At the HSE06 on r²SCAN geometries level, an O atom (bonded to 2 In and 2 Zn at 1.96 to 2.26 Å) in non-crystalline In-Zn oxide of metal composition In:Zn = 1:1 (quenched structure 1, no defects) (remark: such values missed their lab check; a learned potential made the glass; the sign means little, as η is near 1) shows a NQCC C_Q for ¹⁷O of -1.06 MHz. At the ωB97M-V/C-PCM//B3LYP-D4 level, the aqueous cleavage of the Si-C bond of Si(OH)3-CH2Cl (a cluster model of a low-k film, as made or after a plasma) by F⁻ (3 added explicit waters, c(etchant) = 1 mol/L, along the associative path) (remark: this method missed its lab check) shows a G$_{rel}$ of the reactant complex (RC) at 25 °C, with the infinitely separated reactants set to zero of 0.5 kJ/mol, a relative Gibbs energy of TS1 (Si-F formation, 25 °C, separated reactants taken as zero) of 39.1 kJ/mol, a ΔG(separated reactants → intermediate adduct) at 25 °C of 24.6 kJ/mol, a Gibbs energy of the Si–C cleavage/H-transfer transition state (TS2) at 25 °C measured from the reactants at infinite separation of 112.8 kJ/mol and a ΔG of the product complex vs. separated reactants (25 °C) of -75.6 kJ/mol. At the DFT-PBEsol level, vacancy-compensated Mg-doped Pca2₁ Hf$_{0.5}$Zr$_{0.5}$O$_2$, Mg on 3.12% of cation sites and vacancies on 1.56% of O sites (stress-free, Zr$_{16}$Hf$_{15}$MgO$_{63}$ SQS supercell, one configuration) (remark: not checked against measurements) shows a bulk modulus K (VRH) of 207 GPa and a Hill-averaged shear modulus of 101 GPa. At the PBEsol on HSE06 geometries level, the mean line of the regular O atoms inside the amorphous HfO2 in a stack of amorphous La2O3 on amorphous HfO2 (remark: one small model of the interface) shows a σ(ΔE$_B$) over atoms for O 1s (initial state) of 0.23 eV. According to r²SCAN ΔSCF on r²SCAN+rVV10 geometries, an F atom (bonded to Ta of the surface; F-surface Ta 1.91 Å; one of 3 alike) of reacted hexafluorobutadiene (split into C4F2 (on N and Ta) and 4 × F (on Ta)) on clean (100) facet of the cubic polymorph of TaN (distorted structure) (adsorption density 0.65 nm⁻²) (remark: not checked against measurements; the thin slab distorts; the surface is metastable, as it has a lower form; the slab is probably too thin, so it may be 0.4 eV off; other products may be lower) has a core-level shift (CLS) of F 1s, after addition of the surface's pre-adsorption work function, with respect to F bonded to C and 1.31 Å from its heavy neighbour in the free C$_4$F$_6$ molecule of -7.33 eV, an initial-state part of the F 1s shift (relative to F bonded to C in gaseous C4F6, 1.31 Å from its heavy neighbour, after adding the adsorbate-free surface's work function) of -4.11 eV and a final-state (screening) part of the F 1s shift (relative to F bonded to C in gaseous C4F6, 1.31 Å from its heavy neighbour, after adding the adsorbate-free surface's work function) of -3.22 eV. At the PBEsol + Boltzmann transport with a constant mean free path level, fcc Ca (Fm-3m) (r2SCAN structure) (remark: the same calculation in r2SCAN missed its lab check) shows a single-band carrier concentration at 295 K from the absolute value of the mean R$_H$ of 17.9 ×10²² cm⁻³ and a μ$_H$/λ at 295 K (mean free path λ in nm) of 0.281 cm² V⁻¹ s⁻¹. At the RPBE level, interstitial O at the asymmetric 64° grain boundary (8 -9 1 12)/(3 2 -5 -18) in hcp Ru (site ranked 47 of 159 from the most stable by a learned potential, 0.8 solute atoms per nm²) (remark: not checked against measurements) shows a ΔE$_{seg}$ (reference: solute at its most stable site in bulk Ru, negative = favourable) of -1.44 eV. At the r²SCAN with HSE06 band edges + a hydrogenic model with r²SCAN's band mass level, Be on Ga's site in zinc-blende GaAs (F-43m) (in the growth that favours it most, with chemical potentials relative to the elements of -0.1 eV for Be and -0.6 eV for Ga) (remark: not checked against measurements) shows a formation energy at the VBM for charge state 0 of 0.46 eV. According to LAK, TaNiB2 (Pnma) (r2SCAN structure, axes b < a < c) has a Sharvin conductance per unit area through the (001) plane of 0.193 ×10¹⁵ S/m², a Sharvin conductance per unit area through the (100) plane of 0.449 ×10¹⁵ S/m², a Sharvin conductance per unit area through the (010) plane of 0.368 ×10¹⁵ S/m², a Sharvin conductance per unit area through the (110) plane of 0.360 ×10¹⁵ S/m², a Sharvin conductance per unit area through the (101) plane of 0.384 ×10¹⁵ S/m² and a Sharvin conductance per unit area through the (011) plane of 0.351 ×10¹⁵ S/m². At the r²SCAN+rVV10//rev-vdW-DF2 level, the surface reaction Al(CH$_3$)$_3$Cl* + TaCl$_4$* ⟶ Al(CH$_3$)$_2$Cl* + Ta(CH$_3$)Cl$_4$* on the Al-terminated Al$_3$Ta(110) slab (remark: the same calculation in rev-vdW-DF2 missed its lab check; the program warned about an electronic state) shows an activation energy E$_a$ (reference: reactants adsorbed separately) of 1.25 eV. According to HSE06 on r²SCAN geometries, an In atom (bonded to 6 O; 3.65 Å from the defect) at an O vacancy (charge +2; the missing O was bonded to 1 In, 1 Ga and 1 Zn; nearest metals Zn at 2.3 Å, In at 2.6 Å, Ga at 2.7 Å, Zn at 3.2 Å and In at 3.4 Å) in amorphous-phase InGaZnO$_4$ (remark: such values missed their lab check, which had only other elements; a learned potential made the glass) has a ¹¹⁵In quadrupolar coupling constant C_Q of -138 MHz. According to RPBE//rev-vdW-DF2, MoCl$_4$* + Si* → MoCl$_3$* + SiCl* on Si-terminated Mo$_3$Si(110) (remark: this method puts whole depositions too far uphill) has a reaction energy E$_{rxn}$, non-interacting separate adsorbates of -0.55 eV.